## Ga2AlPAs2 [Pm], +2% biaxial strain in the (001) plane, other dimensions held
PBE+D3(BJ) results
directional harmonic mean hole mass ⟨1/mh*⟩⁻¹: 0.141 m₀

## ordered PbZr0.5Ti0.5O3 [Amm2]
GW (G0W0@PBE) results
computed minimum direct band gap: 2.870 eV

## Ti3WAl8 [Amm2]
SCAN results
computed band gap Eg: 0.00 eV

## hcp magnesium [P63/mmc], -2.4% biaxial strain in the (11-20) plane, other dimensions held
EAM (force field) results
remark: without LO-TO splitting
highest-frequency Γ mode without LO–TO splitting: 356 cm⁻¹
measured: unstrained Mg (hcp, P63/mmc): highest zone-centre phonon 7.23 THz (290 K, Γ3+ mode, from force-constant fit to measured phonon data)